| Formula | System | Theory | Remark | NQCC C_Q for Ga-71 [MHz] |
|---|---|---|---|---|
| a-InGaZnO4 at a low density of 4.75 g/cm³ | Ga atom (bonded to 4 O at 1.82 to 1.89 Å), defect-free, melt-quenched sample 7 | LAK on r²SCAN geometries | such values missed their lab check; a learned potential made the glass; the sign means little, as η is near 1 | 12.9 |